First-principles data

compound	case	functional	remark	result
a-SiO$_2$ with Pt(111) top and bottom electrodes	Pt atom (bonded to 1 Si at 2.29 Å and 9 Pt at 2.69 to 3.01 Å; 0.3 Å outside the electrode's outer plane) in a stack	PBEsol ΔSCF on r2SCAN geometries	atoms' shifts narrowly missed their lab check; one small model of the interface; the stack has a lower, rebuilt form	Pt 4f core-level shift (CLS) with respect to the mean line inside the electrode 0.18 eV; initial-state ΔBE(Pt 4f) vs. mean line in the electrode interior -0.19 eV; final-state (screening) contribution to the Pt 4f binding-energy shift, referenced to the electrode-interior average 0.37 eV
a-Al$_2$O$_3$ with Pt(111) top and bottom electrodes	Pt atom (bonded to 12 Pt at 2.71 to 2.83 Å; 4.5 Å into the electrode from the electrode's outer plane) in a stack	r2SCAN ΔSCF	atoms' shifts narrowly missed their lab check; one small model of the interface	Pt 4f core-level shift (CLS) with respect to the mean line inside the electrode 0.02 eV
monoclinic HfO2(010) between Pt(111) electrodes	Pt atom (bonded to 1 O at 2.12 Å and 9 Pt at 2.74 to 2.86 Å; in the electrode's outer plane) in a stack	LAK ΔSCF on r2SCAN geometries	atoms' shifts narrowly missed their lab check; one small model of the interface	Pt 4f core-level shift (CLS) with respect to the mean line inside the electrode 0.42 eV
beta-Si$_3$N$_4$	Pt interstitial defect (Pt$_\text{i}$), charge -2, atom: Pt with 5 Si at 2.47 to 3.10 Å and 9 N at 2.65 to 2.97 Å, part of the defect	PBEsol ΔSCF on r2SCAN geometries	such values missed their lab check, which had only other elements; less sure, as charge may have moved towards the hole	Pt 4f BE shift referenced to the platinum-on-silicon defect with charge 0 -4.75 eV